Q: What does r2SCAN+rVV10 with HSE06 band edges give for C2/m HgCdO2(11-1) on Pm-3m K3OI(110)?
A: The band offset VBM(HgCdO2) − VBM(K3OI) is -1.27 eV and the band offset CBM(HgCdO2) − CBM(K3OI) is -1.78 eV.

Q: What does r2SCAN+rVV10 with HSE06 band edges give for cubic MgAl2O4 (110)/tetragonal AlInAs2 (112) [zincblende (110)]?
A: The band offset VBM(MgAl2O4) − VBM(AlInAs2) is -3.82 eV and the band offset CBM(MgAl2O4) − CBM(AlInAs2) is 2.05 eV.

Task: estimate the r2SCAN+rVV10 with HSE06 band edges result for I4/mcm RbN3(001) on Fm-3m Na2Te(111).
Answer: band offset VBM(RbN3) − VBM(Na2Te) -0.58 eV and band offset CBM(RbN3) − CBM(Na2Te) 2.26 eV

Task: estimate the r2SCAN+rVV10 with HSE06 band edges result for tetragonal InGaAs2 (100) [zincblende (110)]/tetragonal CuInSe2 (110) (remark: not checked against measurements).
Answer: band offset VBM(InGaAs2) − VBM(CuInSe2) 0.35 eV and band offset CBM(InGaAs2) − CBM(CuInSe2) 0.16 eV